Calculated properties

PbMg39O40 in #2 by DFT-r2SCAN -> magnetic moment per atom 0.00 Bohr magnetons per atom
Nb3IrAl2 in #191 by DFT-r2SCAN -> magnetic moment per atom 0.00 Bohr magnetons per atom
α-manganous sulfide in #225 by DFT-HSE06 -> magnetic moment per atom 0.00 Bohr magnetons per atom
NiSc6S5 in #12 by DFT-r2SCAN -> magnetic moment per atom 0.00 Bohr magnetons per atom
CuSbAs2 in #122 by r²SCAN+rVV10 -> magnetic moment per atom 0.00 Bohr magnetons per atom
CaPdAl6 in #123 by DFT-r2SCAN -> magnetic moment per atom 0.00 Bohr magnetons per atom
LiBe6I13 in R-3 by r²SCAN+rVV10 -> magnetic moment per atom 0.00 Bohr magnetons per atom
BaSr2Fe2N4 in #2 by DFT-r2SCAN -> magnetic moment per atom 0.00 Bohr magnetons per atom